Simulation summary

AuSiTe [C2/m] by r2SCAN+rVV10 → nearest neighbours (Si–Si) 2.33 Å, nearest neighbours (Au–Si) 2.38 Å, nearest neighbours (Si–Te) 2.56 Å
CsPm(SO<sub>4</sub>)<sub>2</sub> [P-3] by r2SCAN → nearest neighbours (S–O) 1.45 Å, nearest neighbours (Pm–O) 2.33 Å, nearest neighbours (Cs–O) 3.27 Å
Ni<sub>8</sub>Si<sub>2</sub>As [Immm] by r2SCAN → nearest neighbours (Ni–Si) 2.31 Å, nearest neighbours (Ni–As) 2.42 Å
Mg-Pt-Bi compound MgPt<sub>5</sub>Bi [P4/mmm] by r2SCAN → nearest neighbours (Mg–Pt) 2.78 Å, nearest neighbours (Pt–Pt) 2.78 Å, nearest neighbours (Pt–Bi) 2.81 Å
Y8Ge5P [I-4] by r2SCAN → nearest neighbours (Y–P) 2.84 Å, nearest neighbours (Y–Ge) 2.88 Å
Na2AgBr3 [Immm] by r2SCAN+rVV10 → nearest neighbours (Ag–Br) 2.89 Å, nearest neighbours (Na–Br) 2.91 Å
Sr-Pd-Bi compound SrPd<sub>2</sub>Bi<sub>2</sub> [P2<sub>1</sub>/m] by r2SCAN+rVV10 → nearest neighbours (Pd–Bi) 2.70 Å, nearest neighbours (Sr–Pd) 3.26 Å
CaCoIn4 [Pmma] by r2SCAN → nearest neighbours (Co–In) 2.54 Å, nearest neighbours (Ca–Co) 3.07 Å
β-cesium tetraiodocadmate by r2SCAN+rVV10 → nearest neighbours (Cd–I) 2.77 Å, nearest neighbours (Cs–I) 3.82 Å
Cr-Fe-Al compound Cr<sub>2</sub>FeAl [F-43m] by r2SCAN → nearest neighbours (Cr–Al) 2.54 Å, nearest neighbours (Cr–Cr) 2.54 Å, nearest neighbours (Cr–Fe) 2.54 Å
sodium lithium oxide NaLiO [P4/nmm] by r2SCAN → nearest neighbours (Li–O) 1.98 Å, nearest neighbours (Na–O) 2.35 Å
magnesium nickel boride MgNi<sub>7</sub>B<sub>3</sub> [I4<sub>1</sub>/amd] by r2SCAN → nearest neighbours (B–B) 1.81 Å, nearest neighbours (Ni–B) 1.98 Å, nearest neighbours (Mg–Ni) 2.50 Å
Ag-In-Bi compound Ag<sub>9</sub>In<sub>2</sub>Bi [P4/mmm] by r2SCAN → nearest neighbours (Ag–In) 2.94 Å, nearest neighbours (Ag–Ag) 2.96 Å, nearest neighbours (Ag–Bi) 2.98 Å
TiCo2Au [P4/mmm] by r2SCAN → nearest neighbours (Co–Au) 2.62 Å, nearest neighbours (Ti–Co) 2.62 Å
C9H14ClNO6 [C2/c] by r2SCAN+rVV10 → nearest neighbours (H–O) 0.98 Å, nearest neighbours (H–N) 1.04 Å, nearest neighbours (C–H) 1.08 Å, nearest neighbours (C–O) 1.23 Å, nearest neighbours (C–N) 1.35 Å, nearest neighbours (C–C) 1.39 Å
Ti-Co-Rh-Ir compound TiCoRhIr [Pmmm] by r2SCAN → nearest neighbours (Co–Ir) 2.62 Å, nearest neighbours (Ti–Rh) 2.62 Å